ordered InAs<sub>0.75</sub>Sb<sub>0.25</sub> [I-42m], point defect Sn<sub>As</sub> (site 2 of 2), 1 of 12 replaced / r2SCAN / a: 6.228 Å / c-axis lattice parameter: 12.59 Å / mean distance between the dopant and its 4 nearest neighbours: 2.791 Å / change in average atomic volume: 1.356 %
YZr2Cu9 [R-3m] / HSE12s / DOS near E<sub>F</sub> (about ±0.4 eV): 0.538 states/eV per atom
(11-20)-oriented ordered Rb<sub>2</sub>Se<sub>0.5</sub>Te<sub>0.5</sub> surface [R-3m], thickness t = 11.6 Å / HSE06 / theoretical smallest direct gap: 2.300 eV
(100)-oriented potassium difluoroiodate surface [Pca2<sub>1</sub>], thickness t = 8.3 Å / HSE06 / ionization potential: 7.37 eV